Computed values

At the r2SCAN shifted to the HSE06 gap level, trigonal NaMgAlCl₆ (#163) shows an onset of direct absorption at 1 per μm of 6.60 eV, a computed onset above band gap of 0.15 eV, an onset of direct absorption at 10 per μm of 6.99 eV, a direct absorption at 589 nm of 0.00 per μm and an efficiency of an ideal solar cell 0.5 μm thick by direct absorption of 0.0 %. At the r2SCAN shifted to the HSE06 gap level, orthorhombic RbScF₄ (#63) shows an onset of direct absorption at 1 per μm of 8.95 eV, a computed onset above band gap of 0.27 eV, an onset of direct absorption at 10 per μm of 9.21 eV, a direct absorption at 589 nm of 0.00 per μm and an efficiency of an ideal solar cell 0.5 μm thick by direct absorption of 0.0 %. At the r2SCAN shifted to the HSE06 gap level, Tl4Cd3F10 (I4/mmm) shows an onset of direct absorption at 1 per μm of 5.02 eV, a computed onset above band gap of 0.01 eV, an onset of direct absorption at 10 per μm of 5.49 eV, a direct absorption at 589 nm of 0.00 per μm and an efficiency of an ideal solar cell 0.5 μm thick by direct absorption of 0.0 %. At the r2SCAN+rVV10 shifted to the HSE06 gap level, Ca2AcUS6 (R3) shows an onset of direct absorption at 1 per μm of 3.29 eV, a computed onset above band gap of 0.53 eV, an onset of direct absorption at 10 per μm of 3.42 eV, a direct absorption at 589 nm of 0.00 per μm and an efficiency of an ideal solar cell 0.5 μm thick by direct absorption of 2.7 %. At the r2SCAN+U shifted to the HSE06 gap level, orthorhombic CsBa₂UO₅ (#71) shows an onset of direct absorption at 1 per μm of 4.96 eV, a computed onset above band gap of 1.54 eV, an onset of direct absorption at 10 per μm of 5.46 eV, a direct absorption at 589 nm of 0.00 per μm and an efficiency of an ideal solar cell 0.5 μm thick by direct absorption of 0.3 %. According to r2SCAN+U shifted to the HSE06 gap, triclinic Li₈CoO₅F (#1) has an onset of direct absorption at 1 per μm of 3.47 eV, a computed onset above band gap of 0.08 eV, an onset of direct absorption at 10 per μm of 3.87 eV, a direct absorption at 589 nm of 0.00 per μm and an efficiency of an ideal solar cell 0.5 μm thick by direct absorption of 0.7 %. At the r2SCAN+rVV10 shifted to the HSE06 gap level, Rb2PuO2Cl4 (C2/m) shows an onset of direct absorption at 1 per μm of 2.89 eV, a computed onset above band gap of 0.14 eV, an onset of direct absorption at 10 per μm of 3.60 eV, a direct absorption at 589 nm of 0.00 per μm and an efficiency of an ideal solar cell 0.5 μm thick by direct absorption of 4.1 %. At the r2SCAN shifted to the HSE06 gap level, tetragonal AgMgInF₆ (#102) shows an onset of direct absorption at 1 per μm of 4.34 eV, a computed onset above band gap of 0.74 eV, an onset of direct absorption at 10 per μm of 7.49 eV, a direct absorption at 589 nm of 0.00 per μm and an efficiency of an ideal solar cell 0.5 μm thick by direct absorption of 0.0 %. At the r2SCAN+rVV10 shifted to the HSE06 gap level, triclinic AlSeCl₇ (#1) shows an onset of direct absorption at 1 per μm of 4.11 eV, a computed onset above band gap of 0.01 eV, an onset of direct absorption at 10 per μm of 4.23 eV, a direct absorption at 589 nm of 0.00 per μm and an efficiency of an ideal solar cell 0.5 μm thick by direct absorption of 0.0 %. At the r2SCAN+U+rVV10 shifted to the HSE06 gap level, monoclinic Ca₅MnBr₁₂ (#12) shows an onset of direct absorption at 1 per μm of 5.57 eV, a computed onset above band gap of 0.44 eV, an onset of direct absorption at 10 per μm of 6.02 eV, a direct absorption at 589 nm of 0.00 per μm and an efficiency of an ideal solar cell 0.5 μm thick by direct absorption of 0.0 %. At the r2SCAN shifted to the HSE06 gap+SOC level, tetragonal XeF₂ (#139) shows an onset of direct absorption at 1 per μm of 4.76 eV, a computed onset above band gap of 0.77 eV, an onset of direct absorption at 10 per μm of 6.41 eV, a direct absorption at 589 nm of 0.00 per μm and an efficiency of an ideal solar cell 0.5 μm thick by direct absorption of 0.0 %. At the r2SCAN+rVV10 shifted to the HSE06 gap level, monoclinic In₃TeCl₇ (#8) shows an onset of direct absorption at 1 per μm of 3.20 eV, a computed onset above band gap of 0.15 eV, an onset of direct absorption at 10 per μm of 3.47 eV, a direct absorption at 589 nm of 0.00 per μm and an efficiency of an ideal solar cell 0.5 μm thick by direct absorption of 3.1 %. According to r2SCAN shifted to the HSE06 gap, monoclinic Ho₂O₂(SO₄) (#15) (remark: 4f levels left out) has an onset of direct absorption at 1 per μm of 7.24 eV, a computed onset above band gap of 0.10 eV, an onset of direct absorption at 10 per μm of 7.53 eV, a direct absorption at 589 nm of 0.00 per μm and an efficiency of an ideal solar cell 0.5 μm thick by direct absorption of 0.0 %. At the r2SCAN+rVV10 shifted to the HSE06 gap level, rhombohedral LiAgSn₂Cl₆ (#146) shows an onset of direct absorption at 1 per μm of 4.46 eV, a computed onset above band gap of 0.13 eV, an onset of direct absorption at 10 per μm of 4.55 eV, a direct absorption at 589 nm of 0.00 per μm and an efficiency of an ideal solar cell 0.5 μm thick by direct absorption of 0.0 %. At the r2SCAN+rVV10 shifted to the HSE06 gap level, orthorhombic KHC₄O₄F₂ (#57) shows an onset of direct absorption at 1 per μm of 4.71 eV, a computed onset above band gap of 0.33 eV, an onset of direct absorption at 10 per μm of 4.81 eV, a direct absorption at 589 nm of 0.00 per μm and an efficiency of an ideal solar cell 0.5 μm thick by direct absorption of 0.0 %. At the r2SCAN shifted to the HSE06 gap level, tetragonal KNa₂NiO₂ (#139) shows an onset of direct absorption at 1 per μm of 3.00 eV, a computed onset above band gap of 0.05 eV, an onset of direct absorption at 10 per μm of 3.09 eV, a direct absorption at 589 nm of 0.00 per μm and an efficiency of an ideal solar cell 0.5 μm thick by direct absorption of 2.3 %. At the r2SCAN+rVV10 shifted to the HSE06 gap level, orthorhombic CsCeHgS₃ (#63) shows an onset of direct absorption at 1 per μm of 3.37 eV, a computed onset above band gap of 0.50 eV, an onset of direct absorption at 10 per μm of 5.18 eV, a direct absorption at 589 nm of 0.00 per μm and an efficiency of an ideal solar cell 0.5 μm thick by direct absorption of 0.9 %. According to r2SCAN shifted to the HSE06 gap, rhombohedral Pm₆TeO₁₂ (#148) (remark: 4f levels left out) has an onset of direct absorption at 1 per μm of 4.57 eV, a computed onset above band gap of 0.20 eV, an onset of direct absorption at 10 per μm of 5.71 eV, a direct absorption at 589 nm of 0.00 per μm and an efficiency of an ideal solar cell 0.5 μm thick by direct absorption of 0.0 %. At the r2SCAN+rVV10 shifted to the HSE06 gap level, orthorhombic WO₂F₂ (#63) shows an onset of direct absorption at 1 per μm of 5.53 eV, a computed onset above band gap of 1.30 eV, an onset of direct absorption at 10 per μm of 5.53 eV, a direct absorption at 589 nm of 0.00 per μm and an efficiency of an ideal solar cell 0.5 μm thick by direct absorption of 0.0 %. According to r2SCAN+rVV10 shifted to the HSE06 gap, trigonal AcIF₂ (#164) has an onset of direct absorption at 1 per μm of 5.52 eV, a computed onset above band gap of 0.13 eV, an onset of direct absorption at 10 per μm of 5.88 eV, a direct absorption at 589 nm of 0.00 per μm and an efficiency of an ideal solar cell 0.5 μm thick by direct absorption of 0.0 %. At the r2SCAN+U+rVV10 shifted to the HSE06 gap level, monoclinic Fe(AsF₃)₂(AsF₆)₂ (#14) shows an onset of direct absorption at 1 per μm of 6.24 eV, a computed onset above band gap of 2.15 eV, an onset of direct absorption at 10 per μm of 6.71 eV, a direct absorption at 589 nm of 0.00 per μm and an efficiency of an ideal solar cell 0.5 μm thick by direct absorption of 0.0 %. At the r2SCAN shifted to the HSE06 gap level, tetragonal NaLiThF₆ (#102) shows an onset of direct absorption at 1 per μm of 8.98 eV, a computed onset above band gap of 0.08 eV, an onset of direct absorption at 10 per μm of 9.66 eV, a direct absorption at 589 nm of 0.00 per μm and an efficiency of an ideal solar cell 0.5 μm thick by direct absorption of 0.0 %. At the r2SCAN+rVV10 shifted to the HSE06 gap level, triclinic C₁₆H₁₅NO₅S (#2) shows an onset of direct absorption at 1 per μm of 3.67 eV, a computed onset above band gap of 0.01 eV, an onset of direct absorption at 10 per μm of 3.68 eV, a direct absorption at 589 nm of 0.00 per μm and an efficiency of an ideal solar cell 0.5 μm thick by direct absorption of 0.6 %. At the r2SCAN+rVV10 shifted to the HSE06 gap level, triclinic C₈H₇NdO₉ (#2) (remark: 4f levels left out) shows an onset of direct absorption at 1 per μm of 6.30 eV, a computed onset above band gap of 0.23 eV, an onset of direct absorption at 10 per μm of 6.87 eV, a direct absorption at 589 nm of 0.00 per μm and an efficiency of an ideal solar cell 0.5 μm thick by direct absorption of 0.0 %.